First-principles data

Compound & Symmetry & Functional & Remark & Result \\
\hline
Ca2Ir5B4 & Fmmm, No. 69 & DFT (r2SCAN) & - & colour CIELAB (L*) 74; colour CIELAB (a*) -3; colour CIELAB (b*) 1; colour CIELAB (C*) 4 \\
Nb4SnC2P & P-6m2, No. 187 & DFT (r2SCAN) & - & nearest neighbours (Nb–C) 2.19 Å; nearest neighbours (Nb–P) 2.56 Å; nearest neighbours (Nb–Sn) 3.00 Å \\
Sr2EuNbO6 & P21/c, No. 14 & DFT (r2SCAN) & - & electrons per atom (filled shells, O 2p) 5.0; band centre from the valence band top (filled shells, O 2p) -2.29 eV \\
Y4SbSe2 & Cmcm, No. 63 & r²SCAN+rVV10 & - & field gradient Vzz (Sb) 14.1 ×10²¹ V/m²; field gradient's asymmetry (Sb) 0.90; quadrupole coupling size (Sb) 185 MHz; highest NQR line (Sb) 49.8 MHz; field gradient Vzz (Se) -3.21 ×10²¹ V/m²; field gradient's asymmetry (Se) 0.44 \\
C6H7BrO4 & P21, No. 4 & r²SCAN+rVV10 & - & theoretical least direct gap 4.31 eV \\
C16H28CuN4O14 & P-1, No. 2 & r²SCAN+rVV10 shifted to the HSE06 gap & - & refractive index at 589 nm (at 6° from a) 1.49; refractive index at 589 nm (nearly perpendicular to the ab plane) 1.72; refractive index at 589 nm (nearly perpendicular to the ac plane) 1.74 \\
TaCrIr2 & I4/mmm, No. 139 & DFT (r2SCAN) & - & sizes of spin moments (with spin-orbit coupling, Cr) 2.92 μB \\
HoSe2 & P4/nmm, No. 129 & DFT (r2SCAN) & metallic, and in good metals electrons carry most of the heat & bulk over shear modulus 2.12; longitudinal sound speed 4.17 km/s; transverse sound speed 2.24 km/s; mean sound speed 2.51 km/s; Debye temperature 264 K; minimum lattice thermal conductivity 0.60 W/(m K) \\
TaMn2B4 & Immm, No. 71 & DFT (r2SCAN) & - & bulk modulus 262 GPa \\
SrMg11Al & C2/m, No. 12 & DFT (r2SCAN) & - & volume 24.1 Å³/atom \\
BaCoF5 & C2/m, No. 12 & r²SCAN+U & - & elastic constant (C44) 52.0 GPa; elastic constant (C55) 26.7 GPa; elastic constant (C66) 24.0 GPa; elastic constant (C15) 18.1 GPa; elastic constant (C25) -11.1 GPa; elastic constant (C35) -13.5 GPa \\
CaGa4O7 & C2/c, No. 15 & DFT (r2SCAN) & - & gap slope with pressure 38.2 meV/GPa; theoretical gap slope with log volume -4.33 eV; theoretical least direct gap slope with log volume -4.33 eV; hydrostatic bulk modulus 113 GPa \\
In2TeSe2 & C2/m & r²SCAN+rVV10 & - & elastic constant (C44) 15.4 GPa; elastic constant (C55) 7.2 GPa; elastic constant (C66) 11.3 GPa; elastic constant (C15) -1.3 GPa; elastic constant (C25) 3.4 GPa; elastic constant (C35) -4.1 GPa \\
BiIn2SbO8 & Cmmm & DFT (r2SCAN) & - & theoretical least direct gap 0.31 eV; theoretical band gap with spin-orbit coupling 0.34 eV \\
Sr2Ca6Pd & Fm-3m, No. 225 & DFT (r2SCAN) & - & plasma frequency 3.08 eV; rms Fermi velocity 5.24 ×10⁵ m/s; resistivity times mean free path 28.4 ×10⁻¹⁶ Ω m²; spin polarisation of current 13 % \\
HfTiPdAu & P4mm, No. 99 & DFT (r2SCAN) & - & absorption of a small sphere in water (400 to 700 nm) 14 μm²/μm³; absorption of a small sphere in water (700 to 1350 nm) 5.1 μm²/μm³ \\
Sc4Ag3Sn & P4/mmm, No. 123 & DFT (r2SCAN) & - & interband ε2 (3 eV) 8.5; interband ε2 (5 eV) 8.4 \\
MgSc3Zr2N6 & C2/m, No. 12 & DFT (r2SCAN) & - & shear modulus 165 GPa; Young's modulus 396 GPa; Poisson ratio 0.20; density 5.13 g/cm³; hydrostatic bulk modulus 219 GPa; universal anisotropy index 0.02 \\
Bi4(P2Se6)3 & P-1, No. 2 & r²SCAN+rVV10 & - & mean Bader basin volume (Bi) 24.0 Å³; mean Bader basin volume (P) 14.7 Å³; mean Bader basin volume (Se) 30.9 Å³ \\
BiAlRuO6 & P42nm, No. 102 & DFT (r2SCAN) & - & sizes of spin moments (with spin-orbit coupling, Ru) 1.14 μB \\
Ba2Be2UO6 & R-3m & r²SCAN+U & - & magnetisation 0.14 T \\
Y2FeAl3 & P63/mmc, No. 194 & DFT (r2SCAN) & - & largest spin moment within a sphere 2.77 μB; best other order less best altermagnet -50 meV per magnetic atom \\
Zr2AuIn & I4/mmm, No. 139 & DFT (r2SCAN) & - & interband ε2 (3 eV) 13; interband ε2 (5 eV) 10 \\
CaAu7Ga2Sn2 & Cmmm, No. 65 & DFT (r2SCAN) & - & permittivity at 633 nm (ε1) -19; permittivity at 633 nm (ε2) 25 \\